We ran PBEsol + non-self-consistent spin-orbit coupling on rescaled r2SCAN geometries on Nb3Al [Pm-3n, cubic] (remark: not checked against measurements) and found that its area-normalised bulk conductance in the ballistic limit ([010] direction, 300 K) is 0.904 ×10¹⁵ S/m².

When an O atom (neighbours Ga at 1.88 Å (which has 4 O), Zn at 1.97 Å (4 O), Zn at 2.02 Å (4 O), Zn at 2.42 Å (5 O)) in a-Ga-Zn-O (cation ratio Ga:Zn = 1:2) (quenched, defect-free, sample ID 7, 1 eV broadening applied, energy calibrant: measured ZnO peak) is calculated with r2SCAN with half a core hole (remark: such values missed their lab check; a learned potential made the glass), the oxygen K-edge photoabsorption onset (defined by σ reaching 0.25 Mb) is 531.93 eV, the centre of gravity of the oxygen K-edge X-ray absorption spectrum over 528–548 eV is 538.73 eV, the O K-edge XAS peak position (1st of 4 peaks) is 534.3 eV, the energy of the 2nd of 4 maxima in the oxygen K-edge X-ray absorption spectrum is 536.5 eV, the energy of the 3rd of 4 peaks in the O K-edge XAS spectrum is 540.5 eV and the 4th peak energy in O K-XANES (of 4 peaks) is 542.8 eV.

When the gas-phase oxidative addition Ir(EtCp)(CO) + H2O → IrH(EtCp)(OH)(CO) is calculated with ωB97M-V//ωB97X-D3(BJ) (remark: this method missed its lab check on transition metals' reaction enthalpies; strong spin-orbit coupling is left out), the ΔH_rxn at 298 K is -138.3 kJ/mol, the ΔrG(100 °C, 1 bar) is -74.4 kJ/mol, the ΔrG(200 °C, 1 bar) is -57.3 kJ/mol, the ΔrG(300 °C, 1 bar) is -40.4 kJ/mol and the ΔrG(400 °C, 1 bar) is -23.6 kJ/mol.

We ran rev-vdW-DF2//r2SCAN+rVV10 on the reaction GaCH3* → Ga* + CH3* (decomposition of an adsorbed fragment; the group's CH3 moves to a surface Ge atom that is bonded to its site) bridging neighbouring atoms of two dimers in one row (Si and Si) on otherwise clean 2×1 surface of fully strained Si0.5Ge0.5(001) on Si, in-plane strain −2.0% (2.36 nm² simulation cell) (remark: not checked against measurements; one random arrangement of the alloy; the reference surface relaxed to a lower form) and found that its energy of the products relative to the reactants is -0.52 eV.

When an ordered monolayer of the carboxylic acid C7H5F9O2 (R-COOH → RCOO* + ½ H2, R = 1H,1H,2H,2H-perfluorohexyl) on uncoated TiN(100) substrate is calculated with r2SCAN+rVV10 on rev-vdW-DF2 geometries (remark: this kind of calculation missed its lab check), the molecular areal density of lowest energy per molecule (candidates 2.8, 3.2 and 3.74) is 3.20 molecules/nm².

When the reaction Ru(cyclo[C(CH(CH3)2)CHCHC(CH2)CHCH])* → Ru* + cyclo[C(CH(CH3)2)CHCHC(CH2)CHCH]* on Ru(0001) is calculated with harmonic transition-state theory on optB88-vdW//rev-vdW-DF2 (remark: the same calculation in rev-vdW-DF2 missed its lab check on barriers; an adsorbate's ring lies on the surface, and has nearly left its metal), the log10 of the forward rate constant in s⁻¹ at 200 °C is 9.4, the log10 of the forward rate constant in s⁻¹ at 300 °C is 10.0 and the log10 of the forward rate constant in s⁻¹ at 400 °C is 10.4.

When the reaction Ge-O + CH3OH → Ge-OCH3 + H-O of one molecule with one Ge-O bond in amorphous phase of GeO2 (scission of a representative 1.76 Å bond, with 4 O around the attacked germanium and 2 Ge subtending 126° at the leaving oxygen) is calculated with r2SCAN on r2SCAN+rVV10 geometries (remark: barely checked against measurements; a learned potential made the glass; probably about 0.2 eV too low, to judge by coupled cluster on molecules; the attacked bond doesn't fully break), the reaction barrier measured from the free molecule and the empty glass is 1.22 eV and the activation energy relative to the molecule's lowest-energy state next to the bond is 1.54 eV.

When the reaction Ni* + 2 Cl* + C2H6(g) → NiCl(C2H5)(g) + HCl(g) at the added Ni atom (originally bonded to 4 Cl) on NiCl2(10-14) with one added NiCl2 unit (1.44 nm² cell) is calculated with r2SCAN+rVV10 (remark: this method missed its lab check on which materials etch; another spin state is close in energy), the overall energy of reaction per atom etched is 3.09 eV.

We ran PBEsol ΔSCF on r2SCAN+rVV10 geometries on a Hf atom (bonded to 3 N and 5 C) of intact adsorbed HfCp(NMe2)3 on bare InP(110) (coverage 0.68 per nm²) (remark: its lab check passed, but had no case like this; its calibration, in a metal, may not carry over; less sure for a transition metal in a compound) and found that its binding energy Eb of the hafnium 4f7/2 level with respect to the vacuum level of the surface without adsorbates (calibrated to one measured line) is 20.82 eV.

We ran r2SCAN+rVV10 on the reaction Si-OH + CH3OH → Si-OCH3 + H2O of one molecule with one Si-OH bond in amorphous Si36O75H6 cell representing SiO2 with one OH per six silicon atoms (typical-bond average, N = 3) (remark: barely checked against measurements; the glass is a bond-switching model; probably about 0.2 eV too low, to judge by coupled cluster on molecules; at some sites a higher saddle may lie on the way; at some sites it includes the molecule's move from another atom, where it may react more easily) and found that its activation energy relative to the molecule's lowest-energy state next to the bond is 1.49 eV.

We ran TASK on r2SCAN geometries on GaN (P63mc) with Cl on 1.39% of the N sites (6.1×10²⁰ cm⁻³) (periodic array of neutral dopants, at the undoped r2SCAN lattice, no spin-orbit coupling) (remark: not checked against measurements) and found that its EF − E_CBM of the pure host at equal electron concentration with a homogeneous compensating background charge is 1.334 eV.

When the gas-phase dissociative ionization e⁻ + NbF5(thf) → NbF4(thf) + F⁺ + 2 e⁻ (thf: tetrahydrofuran) is calculated with r2SCAN-D4//ωB97X-D3(BJ) (remark: not checked against measurements), the thermochemical onset at 0 K is 23.21 eV.

When sphalerite-type GaN with Sb occupying 16.7% of the cation sublattice (zero pressure, one Ga40Sb8N48 SQS) is calculated with HSE06 on r2SCAN+rVV10 geometries (remark: not checked against measurements), the highest occupied level relative to that of the wurtzite phase, aligned at the anions is -0.36 eV and the CBM relative to wurtzite CBM (aligned at the anions) is -0.09 eV.

When O diffusion along the coincidence interface of W(001) with TiN(001) (surface cell ratio 8:9, misorientation 45°, ε1 = -0.2% and ε2 = -0.2% in TiN) is calculated with r²SCAN (remark: this method missed its lab check; an idealized interface), the segregation energy relative to the most stable site in bulk W (negative = favourable) is -3.96 eV.

When the recoil ejection of OH from the surface of GaAs(110), with one OH on each top Ga and one H on each top As (kick along the outward normal to the group OH as a whole, which has 1 O-Ga bond to the surface and whose O lies 0.49 Å below the highest atom, 1.35 nm² cell at 0 K, one trajectory after a recoil of 4.743 eV) is calculated with r2SCAN molecular dynamics, the out-of-plane translational kinetic energy of the OH group at time 7.62 fs is 3.70 eV, the out-of-plane translational kinetic energy of the OH group at time 16.37 fs is 2.34 eV, the out-of-plane translational kinetic energy of the OH group at time 26.87 fs is 1.35 eV, the out-of-plane translational kinetic energy of the OH group at time 41.87 fs is 0.83 eV, the out-of-plane translational kinetic energy of the OH group at time 59.87 fs is 0.54 eV and the out-of-plane translational kinetic energy of the OH group at time 80.87 fs is 0.39 eV.

When one additional B atom incorporated in an amorphous Ta4N5 matrix (averaged over cells, highest saddle of the easiest percolating path) is calculated with r²SCAN (remark: a learned potential made the glass), the distance from B to the nearest host atom is 1.44 angstrom and the coordination of B is 5.7.